r2SCAN gives Sb₂AsS₂ (space group C2/m, #12) a band edge's slope at 300 K (conduction edge at a fixed lattice) of -0.27 meV/K, a band edge's zero point shift (conduction edge at a fixed lattice) of -37 meV and a band edge's shift at 300 K (conduction edge at a fixed lattice) of -101 meV.

r2SCAN predicts that orthorhombic BeSiN2 (space group Pna21) has a band edge's slope at 300 K (conduction edge at a fixed lattice) of -0.14 meV/K, a band edge's zero point shift (conduction edge at a fixed lattice) of -210 meV and a band edge's shift at 300 K (conduction edge at a fixed lattice) of -225 meV.

r2SCAN gives diamond (carbon) a band edge's slope at 300 K (conduction edge at a fixed lattice) of -0.06 meV/K, a band edge's zero point shift (conduction edge at a fixed lattice) of -200 meV and a band edge's shift at 300 K (conduction edge at a fixed lattice) of -206 meV.

r2SCAN gives chalcopyrite InAlAs₂ (space group I-42d, #122) a band edge's slope at 300 K (valence edge at a fixed lattice) of 0.18 meV/K, a band edge's zero point shift (valence edge at a fixed lattice) of 28 meV and a band edge's shift at 300 K (valence edge at a fixed lattice) of 68 meV.

r2SCAN gives SrB₂Se₆ (space group Cmc2₁, #36) a band edge's slope at 300 K (valence edge at a fixed lattice) of 0.41 meV/K, a band edge's zero point shift (valence edge at a fixed lattice) of 67 meV and a band edge's shift at 300 K (valence edge at a fixed lattice) of 164 meV.

r2SCAN predicts that BaSbF₅ (space group Pbcm, #57) has a band edge's slope at 300 K (valence edge at a fixed lattice) of 0.86 meV/K, a band edge's zero point shift (valence edge at a fixed lattice) of 396 meV and a band edge's shift at 300 K (valence edge at a fixed lattice) of 538 meV.

r2SCAN predicts that HfAuIn (space group F-43m, #216) has a band edge's slope at 300 K (conduction edge at a fixed lattice) of -0.10 meV/K, a band edge's zero point shift (conduction edge at a fixed lattice) of -10 meV and a band edge's shift at 300 K (conduction edge at a fixed lattice) of -34 meV.

r2SCAN predicts that chalcopyrite copper gallium sulfide (space group I-42d, #122) has a band edge's slope at 300 K (valence edge at a fixed lattice) of -0.01 meV/K, a band edge's zero point shift (valence edge at a fixed lattice) of 19 meV and a band edge's shift at 300 K (valence edge at a fixed lattice) of 12 meV.

r2SCAN predicts that Mg₂GaO₂(BO₃) (space group Pbam, #55) has a band edge's slope at 300 K (conduction edge at a fixed lattice) of -0.27 meV/K, a band edge's zero point shift (conduction edge at a fixed lattice) of -230 meV and a band edge's shift at 300 K (conduction edge at a fixed lattice) of -268 meV.

r2SCAN gives La₃AgSnSe₇ (space group P6₃, #173) a band edge's slope at 300 K (conduction edge at a fixed lattice) of -0.48 meV/K, a band edge's zero point shift (conduction edge at a fixed lattice) of -70 meV and a band edge's shift at 300 K (conduction edge at a fixed lattice) of -174 meV.

r2SCAN predicts that 2H-zinc selenide has a band edge's slope at 300 K (conduction edge at a fixed lattice) of -0.19 meV/K, a band edge's zero point shift (conduction edge at a fixed lattice) of -24 meV and a band edge's shift at 300 K (conduction edge at a fixed lattice) of -68 meV.

r2SCAN predicts that zirconium titanate (space group P2/c, #13) has a band edge's slope at 300 K (conduction edge at a fixed lattice) of -0.19 meV/K, a band edge's zero point shift (conduction edge at a fixed lattice) of -250 meV and a band edge's shift at 300 K (conduction edge at a fixed lattice) of -272 meV.

r2SCAN gives delafossite copper gallium oxide (space group R-3m, #166) a band edge's slope at 300 K (valence edge at a fixed lattice) of 0.01 meV/K, a band edge's zero point shift (valence edge at a fixed lattice) of 104 meV and a band edge's shift at 300 K (valence edge at a fixed lattice) of 102 meV.

r2SCAN predicts that MgZnO₂ (space group Pna2₁, #33) has a band edge's slope at 300 K (conduction edge at a fixed lattice) of -0.21 meV/K, a band edge's zero point shift (conduction edge at a fixed lattice) of -124 meV and a band edge's shift at 300 K (conduction edge at a fixed lattice) of -158 meV.

r2SCAN predicts that Cu₂MgSiS₄ (space group Pmn2₁, #31) has a band edge's slope at 300 K (valence edge at a fixed lattice) of 0.06 meV/K, a band edge's zero point shift (valence edge at a fixed lattice) of 41 meV and a band edge's shift at 300 K (valence edge at a fixed lattice) of 47 meV.

r2SCAN gives Cu₂CdSiS₄ (space group Pmn2₁, #31) a band edge's slope at 300 K (valence edge at a fixed lattice) of 0.04 meV/K, a band edge's zero point shift (valence edge at a fixed lattice) of 31 meV and a band edge's shift at 300 K (valence edge at a fixed lattice) of 35 meV.

r2SCAN gives hexagonal cadmium telluride a band edge's slope at 300 K (conduction edge at a fixed lattice) of -0.16 meV/K, a band edge's zero point shift (conduction edge at a fixed lattice) of -13 meV and a band edge's shift at 300 K (conduction edge at a fixed lattice) of -54 meV.

r2SCAN gives ZnAlPS (space group R3m) a band edge's slope at 300 K (valence edge at a fixed lattice) of 0.25 meV/K, a band edge's zero point shift (valence edge at a fixed lattice) of 71 meV and a band edge's shift at 300 K (valence edge at a fixed lattice) of 118 meV.

r2SCAN predicts that Cu₂HgSiS₄ (space group Pmn2₁, #31) has a band edge's slope at 300 K (conduction edge at a fixed lattice) of -0.08 meV/K, a band edge's zero point shift (conduction edge at a fixed lattice) of -33 meV and a band edge's shift at 300 K (conduction edge at a fixed lattice) of -47 meV.

r2SCAN predicts that orthorhombic calcium titanate has a band edge's slope at 300 K (conduction edge at a fixed lattice) of 0.13 meV/K, a band edge's zero point shift (conduction edge at a fixed lattice) of -157 meV and a band edge's shift at 300 K (conduction edge at a fixed lattice) of -121 meV.

r2SCAN predicts that Cd3ZnTe4 (space group P-43m) has a band edge's slope at 300 K (conduction edge at a fixed lattice) of -0.13 meV/K, a band edge's zero point shift (conduction edge at a fixed lattice) of -14 meV and a band edge's shift at 300 K (conduction edge at a fixed lattice) of -46 meV.

r2SCAN predicts that Mg2OS (space group Pmmn) has a band edge's slope at 300 K (valence edge at a fixed lattice) of 0.28 meV/K, a band edge's zero point shift (valence edge at a fixed lattice) of 199 meV and a band edge's shift at 300 K (valence edge at a fixed lattice) of 236 meV.

r2SCAN predicts that wolframite-type gallium niobate has a band edge's slope at 300 K (conduction edge at a fixed lattice) of -0.20 meV/K, a band edge's zero point shift (conduction edge at a fixed lattice) of -212 meV and a band edge's shift at 300 K (conduction edge at a fixed lattice) of -239 meV.

r2SCAN predicts that chalcopyrite copper aluminum ditelluride has a band edge's slope at 300 K (conduction edge at a fixed lattice) of -0.33 meV/K, a band edge's zero point shift (conduction edge at a fixed lattice) of -31 meV and a band edge's shift at 300 K (conduction edge at a fixed lattice) of -109 meV.